DFT results

Within TPSS, the Ge_Al defect in AlGaIr₄Be₂ [R3̄m] (1 in 4) (remark: doubtful: it includes the strain energy of another functional's geometry) is found to have an energy of substitution of 0.97 eV.

Within DFT (r2SCAN), the neutral V_N defect in In₃NAsSb [P3m1] (24-atom cell) is found to have an electronic density of states near the Fermi level (within about 0.4 eV) of 0.254 states/eV per atom.